AlB5Sb6 (#38); optB88-vdW (remark: doubtful: it relaxed to a cell whose proportions differ from the given one's by over 8%); E_form 0.82 eV atom⁻¹
NiPd (#221); LAK (remark: doubtful: it includes the strain energy of another functional's geometry); E_form 0.08 eV atom⁻¹
Ag2CuSn3 (#194); DFT (PBEsol); E_form -0.03 eV atom⁻¹
Sr4BiSb (#63); MACE-MPA-0 (machine-learned potential); E_form -0.79 eV atom⁻¹